DFT results

compound, symmetry, system, method, remark, surface energy [J/m²]
Co3PtPd2O6, "C2/m, monoclinic", "(100) surface, film 4.9 angstroms in thickness", r2SCAN, doubtful: it includes the strain energy of another functional's geometry, 2.1